Computed values

1. alpha-Al2O3 [R-3c], N on O's site next to a vacancy of Al, charge -3, spin 1/2, about C1 symmetry, nucleus: Al with 1 N at 1.83 Å and 5 O at 1.86 to 1.99 Å, 1.83 Å from the atom with the most spin: HSE (remark: the isotropic part lacks core polarization) principal ²⁷Al hyperfine coupling of smallest magnitude -30.5 MHz, intermediate-magnitude principal value of the ²⁷Al hyperfine tensor -35.4 MHz, principal ²⁷Al hyperfine coupling of largest magnitude -35.7 MHz